Computed values

## missing O atom near the interface of SiO2 with 4H-SiC(1-100), 2.6 Å into the amorphous SiO2 from interface 2, at a site bonded to 2 Si
DFT-HSE06 results
remark: one site in one model; one charge is only metastable; this method missed its lab check
defect level (+1/0) above E_V of 4H-SiC: -0.21 eV
energy of the 4H-SiC CBM above the +1/0 transition level: 3.34 eV
+1/0 trap level above the valence band edge of amorphous SiO2: 2.22 eV
trap depth below the conduction band of amorphous SiO2, +1/0 transition: 5.25 eV